Calculated properties

| Formula | Symmetry | Method | Result |
|---|---|---|---|
| NbO(SeO3)F | P21/c | r2SCAN+rVV10 | calculated smallest direct gap 3.65 eV |
| CsFeO₂ | I4̄2d | r2SCAN+U | calculated smallest direct gap 3.72 eV |
| BaCr₂SnS₅ | P2₁/c | r2SCAN meta-GGA | calculated smallest direct gap 1.56 eV |
| SrHI | P4/nmm | HSE06 hybrid DFT | calculated smallest direct gap 4.46 eV |
| Y₂Os₂O₇ | Fd3̄m | HSE06 hybrid DFT | calculated smallest direct gap 1.53 eV; mass density 8.48 g/cm³ |
| Lu2MnO3(CN2) | P-6m2 | HSE06 hybrid DFT | calculated smallest direct gap 2.70 eV |
| ZnAlSbSe | R3m | HSE06 hybrid DFT | calculated smallest direct gap 0.99 eV |
| SrBi₅O₉ | P1 | HSE06 hybrid DFT | calculated smallest direct gap 1.60 eV |
| Bi₄O₂(SO₄)S₃ | C2 | r2SCAN+rVV10 | calculated smallest direct gap 2.08 eV |
| Bi₂CuInO₆ | C2/m | r2SCAN+rVV10 | calculated smallest direct gap 0.39 eV |
| CoO(OH) | Pnma | HSE06 hybrid DFT | calculated smallest direct gap 4.18 eV |
| Rb2CuPd2S4 | Pm | HSE06 hybrid DFT | calculated smallest direct gap 1.50 eV |